Calculated properties

r2SCAN+rVV10 with HSE06 band edges run on R-3m PdCoO2(01-15) on R3m InSe(0001) (remark: this method failed a lab check: a barrier's change between two metals on one substrate) finished: electron barrier = -0.07 eV, hole barrier = 1.19 eV
r2SCAN+rVV10 with HSE06 band edges run on Ni(111) on HfO2(100) (polar orthorhombic hafnia structure) finished: electron barrier = 2.15 eV [observed: Ni on HfO2: Schottky barrier for electrons = 3.4 eV (ALD film on (100) Si, internal photoemission)]
r2SCAN with HSE06 band edges run on film of Zr2Co on InP(100) (remark: this method failed its lab check) finished: electron barrier = 0.15 eV, hole barrier = 1.19 eV
r2SCAN+rVV10 with HSE06 band edges run on ThSe(100) contact to ThOTe(001) (remark: this method failed a lab check: a barrier's change between two metals on one substrate) finished: electron barrier = -0.42 eV, hole barrier = 0.96 eV